First-principles data

Within rev-vdW-DF2, CdTeMoO6 [P-421m] (+2.4% biaxial strain in the (001) plane) (remark: doubtful) is found to have a harmonic mean of the directional hole effective masses of 1.832 mₑ.
Within DFT-PBE, LaTaO4 [P-4m2] (on the lattice of LuTaO4) is found to have a harmonic mean of the directional hole effective masses of 1.184 mₑ.
Within BLYP, K<sub>2</sub>BrI [P4/mmm] is found to have a harmonic mean of the directional hole effective masses of 1.291 mₑ, a G<sub>VRH</sub> of 6.32 GPa, a VRH Young's modulus of 16.09 GPa, an elastic tensor component C<sub>11</sub> of 19.81 GPa and an elastic tensor component C<sub>12</sub> of 10.46 GPa.
Within optB88-vdW, InAlO<sub>3</sub> [R32] (+1.5% uniaxial strain along [0001]) (remark: doubtful) is found to have a harmonic mean of the directional hole effective masses of 1.874 mₑ.
Within DFT-PBE, Ni<sub>4</sub>SiGeO<sub>8</sub> [F-43m] (-1.5% biaxial strain in the (001) plane) (remark: doubtful) is found to have a harmonic mean of the directional hole effective masses of 1.676 mₑ.
MgSnO<sub>2</sub> [Pm] (at 5 GPa) was studied in optB88-vdW, where its harmonic mean of the directional hole effective masses equals 2.644 mₑ.
Li<sub>2</sub>CoCl<sub>4</sub> [Cmmm] (-3% biaxial strain in the (001) plane) was studied in DFT-PBE (remark: doubtful), where its harmonic mean of the directional hole effective masses equals 6.684 mₑ.
Within DFT-PBEsol, LiBS2 [P3m1] (-1% uniaxial strain along [0001]) is found to have a harmonic mean of the directional hole effective masses of 0.895 mₑ.
MgVAsO<sub>6</sub> [Cm] was studied in optB88-vdW, where its harmonic mean of the directional hole effective masses equals 2.219 mₑ.
TaNbO5 [Pmm2] (-2% uniaxial strain along [001]) was studied in DFT-PBE, where its harmonic mean of the directional hole effective masses equals 2.013 mₑ, its elastic strain energy equals 5.334 meV per atom and its σ (uniaxial, tension positive) equals -6.312 GPa.
HgClI [P-4m2] (+3% shear strain between [100] and [001]) was studied in PBEsol+D3 (remark: doubtful), where its harmonic mean of the directional hole effective masses equals 0.562 mₑ.
Within DFT-PBE, Bi<sub>2</sub>ScAlO<sub>6</sub> [P4/mmm] (remark: doubtful) is found to have a harmonic mean of the directional hole effective masses of 1.390 mₑ.
Within GFN1-xTB (tight binding), GeC [P63/mmc] (remark: doubtful: it relaxed to a cell whose proportions differ from the given one's by over 8%) is found to have a harmonic mean of the directional hole effective masses of 0.748 mₑ.
PbAl<sub>2</sub>HfO<sub>6</sub> [R32] was studied in DFT (r2SCAN), where its harmonic mean of the directional hole effective masses equals 1.377 mₑ.
P<sub>2</sub>Se<sub>5</sub> [Fdd2] was studied in BLYP, where its harmonic mean of the directional hole effective masses equals 0.877 mₑ.
Within GFN1-xTB (tight binding), HfSi<sub>3</sub>C<sub>4</sub> [P3m1] (remark: doubtful) is found to have a harmonic mean of the directional hole effective masses of 2.362 mₑ.